First-principles data

crystal	space group	case	theory	remark	result
orthorhombic Cu<sub>4</sub>LiPt<sub>7</sub>	Pmm2	-	SevenNet-0 (machine-learned potential)	-	formation energy per atom -0.2 eV atom⁻¹
monoclinic Ca<sub>3</sub>MoO<sub>6</sub>	C2/m	-	PET-OMAD-S (machine-learned potential)	-	Voigt–Reuss–Hill shear modulus 50.93 GPa; polycrystalline Young's modulus (Hill) 134.1 GPa; polycrystalline Poisson's ratio ν (Hill average) 0.317; polycrystalline longitudinal sound velocity 6.859 km s⁻¹; isotropic aggregate V<sub>S</sub> 3.554 km s⁻¹; θ<sub>D</sub> from the mean sound velocity 505.6 K
La3Au2	I4/mmm	-	PBEsol	-	near-Fermi-level density of states (DOS, window half-width ≈ 0.2 eV) 0.933 states/eV per atom
C12H10CuN12	P-1	+0.75% biaxial strain in the (001) plane	HSE06+D3(BJ)	-	calculated energy band gap 3.8 eV
rhombohedral CoNiSi<sub>2</sub>W<sub>2</sub>	R-3m	-	HSE06	-	atomic volume 14 Å³/atom
PdNi2Sn	P4/mmm	-	PET-OMat-S (machine-learned potential)	-	atomic volume 14 Å³/atom
tetragonal MnPd<sub>9</sub>Ta<sub>2</sub>	I4/mmm	67% unlike-species pairs, I4/mmm ordering	PET-OMat-S (machine-learned potential)	not the ground state	isotropic aggregate V<sub>S</sub> 2.441 km s⁻¹; θ<sub>D</sub> from the mean sound velocity 326.9 K
monoclinic ordered Hf<sub>0.5</sub>Ti<sub>0.5</sub>CrN	Pm	+0.75% shear deformation between [100] and [010]	PBEsol	-	net magnetization 0.2 μB/atom
Ta3W3Mo2	Immm	+2.4% uniaxial strain along [001], other dimensions held	HISS	-	calculated energy band gap 0.0 eV
orthorhombic C<sub>4</sub>CrTi<sub>3</sub>	Cmmm	-	MACE-MPA-0 (machine-learned potential)	without LO-TO splitting	highest Γ-point phonon frequency 724 cm-1
orthorhombic Cu<sub>3</sub>Fe<sub>5</sub>Gd<sub>2</sub>Li<sub>2</sub>	Pmmm	-	PBE+U	-	maximum spin magnetic moment on a single atom 7.110 μ_B
CuInSeS	P1	P1 order with 58% unlike pairs	r2SCAN+SOC	doubtful: it includes the strain energy of another functional's geometry	configurational energy (Cc ordering taken as zero) 33.15 meV atom⁻¹
tetragonal AgHf	P4/nmm	-	r2SCAN	-	a 3.415 angstrom; c 6.593 angstrom; volumetric mass density 12.37 g/cm^3; mean NN distance 2.877 angstrom; shortest Ag nearest-neighbour distance 2.854 angstrom; d<sub>max</sub> from Ag to its first coordination shell 3.465 angstrom
hexagonal AgSbSr	P-6m2	-	r2SCAN	-	formation energy per atom -0.9 eV atom⁻¹
orthorhombic Al<sub>3</sub>Hf<sub>4</sub>Ti	Fmmm	(001) biaxial strain, ε = +3%	r2SCAN	doubtful	ΔE vs. the undeformed cell 16.20 meV atom⁻¹
tetragonal CoGaNi<sub>2</sub>	P4/mmm	-	LDA (VWN)	-	near-Fermi-level density of states (DOS, window half-width ≈ 0.2 eV) 1.248 states/eV per atom; average electron speed at the Fermi level 1.879 10⁵ m/s; spin polarisation near the Fermi level -69.94 %; maximum spin magnetic moment on a single atom 1.238 μ_B